InP₀.₅₆₂₅As₀.₄₃₇₅/InP, coherently strained to (110)-oriented InP by HSE06+SOC => electron barrier from the first layer into the second 0.158 eV, hole barrier from the first layer into the second 0.307 eV, calculated first layer's gap 0.919 eV, calculated second layer's gap 1.38 eV
In0.4375Ga0.5625As/In0.625Al0.3125Ga0.0625As0.6875P0.3125 on In0.375Al0.625As(001) by HSE06+SOC => electron barrier from the first layer into the second 0.383 eV, hole barrier from the first layer into the second 0.277 eV, calculated first layer's gap 0.719 eV, calculated second layer's gap 1.38 eV
Ge0.15625Si0.84375/Ge0.875Si0.125, coherently strained to (001)-oriented Ge0.15625Si0.84375 by HSE06+SOC => electron barrier from the first layer into the second 0.300 eV, hole barrier from the first layer into the second -0.751 eV, calculated first layer's gap 1.06 eV, calculated second layer's gap 0.610 eV
InAs/Al0.1875In0.8125As, coherently strained to (001)-oriented Al0.1875In0.8125As by HSE06+SOC => electron barrier from the first layer into the second 0.251 eV, hole barrier from the first layer into the second 0.153 eV, calculated first layer's gap 0.313 eV, calculated second layer's gap 0.717 eV
BaSnO₃/Pb₀.₅Ba₀.₅SnO₃, coherently strained to (001)-oriented BaSnO₃ by a dielectric-dependent hybrid+SOC (remark: this method failed a lab check: barrier for electrons) => electron barrier from the first layer into the second 0.283 eV
CdS/Hg₀.₁₈₇₅Zn₀.₄₃₇₅Mg₀.₃₇₅Se, coherently strained to (001)-oriented InP by HSE06+SOC => electron barrier from the first layer into the second 0.276 eV, hole barrier from the first layer into the second -0.405 eV, calculated first layer's gap 2.09 eV, calculated second layer's gap 1.96 eV
β-Al0.5Ga1.5O3/β-Al0.75Ga1.25O3 on β-Ga2O3(−201) by a dielectric-dependent hybrid+SOC => electron barrier from the first layer into the second 0.236 eV, calculated first layer's gap 5.41 eV, calculated second layer's gap 5.73 eV
Ga₀.₃₁₂₅Al₀.₆₈₇₅As/GaSb₀.₁₈₇₅As₀.₈₁₂₅, coherently strained to (001)-oriented Al₀.₅₆₂₅Ga₀.₄₃₇₅As by HSE06+SOC => electron barrier from the first layer into the second -0.278 eV, hole barrier from the first layer into the second -0.705 eV, calculated first layer's gap 1.97 eV, calculated second layer's gap 0.984 eV
GaAs/In0.1875Ga0.8125As on GaAs(110) by HSE06+SOC => electron barrier from the first layer into the second -0.142 eV, hole barrier from the first layer into the second -0.106 eV, calculated first layer's gap 1.30 eV, calculated second layer's gap 1.06 eV
AlSb/Al₀.₆₂₅In₀.₃₇₅Sb, coherently strained to (001)-oriented In₀.₃₁₂₅Ga₀.₆₈₇₅Sb by HSE06+SOC => electron barrier from the first layer into the second 0.0278 eV, hole barrier from the first layer into the second -0.179 eV, calculated first layer's gap 1.41 eV, calculated second layer's gap 1.26 eV
Zn₀.₃₇₅Cd₀.₆₂₅S₀.₀₆₂₅Se₀.₉₃₇₅/In₀.₁₈₇₅Al₀.₈₁₂₅As₀.₅Sb₀.₅, coherently strained to (110)-oriented ZnS₀.₂₅Te₀.₇₅ by HSE06+SOC (remark: this method failed a lab check: barrier for electrons) => electron barrier from the first layer into the second 0.805 eV
Ga₀.₁₈₇₅In₀.₈₁₂₅P/Al₀.₃₁₂₅In₀.₆₈₇₅P, coherently strained to (001)-oriented In₀.₆₂₅Al₀.₃₇₅As by HSE06+SOC => electron barrier from the first layer into the second 0.360 eV, hole barrier from the first layer into the second 0.105 eV, calculated first layer's gap 1.28 eV, calculated second layer's gap 1.74 eV